Simulation summary

| Compound | Space group | Theory | Compression modulus [GPa] |
|---|---|---|---|
| Al1 Hf4 N3 | P63/mmc | r2SCAN meta-GGA | 205 |
| Cu7 Ni4 O14 Ti2 V1 | C2/m | r2SCAN meta-GGA | 157 |
| C1 S2 Sc1 Y2 | P63/mmc | GGA-PBEsol | 109 |
| Al1 Co4 Ge3 Ta4 | P-43m | r2SCAN meta-GGA | 197 |